Simulation summary

Lu5BiSe4 (space group No. 71); DFT (PBEsol); bulk modulus: 83 GPa
AgRbK2Cl4 (space group No. 10); PET-MAD-S 1.6 (machine-learned potential); bulk modulus: 19 GPa
W3ZrS7Te (space group No. 156); GFN1-xTB (tight binding) (remark: doubtful: it relaxed to a cell whose proportions differ from the given one's by over 8%); bulk modulus: 63 GPa
Li9NTe3 (space group No. 221); PET-MAD-S 1.6 (machine-learned potential); bulk modulus: 33 GPa
HfNi3Si4 (space group No. 6); PET-OMat-S (machine-learned potential); bulk modulus: 148 GPa
NbCoNiCu (space group Pmmm); SevenNet-0 (machine-learned potential) (remark: doubtful: it relaxed to a cell whose proportions differ from the given one's by over 8%); bulk modulus: 200 GPa
Ba2SrMgTe4 (space group No. 10); PET-OMat-S (machine-learned potential); bulk modulus: 33 GPa
TaCr8 (space group No. 139); PET-OMat-S (machine-learned potential); bulk modulus: 212 GPa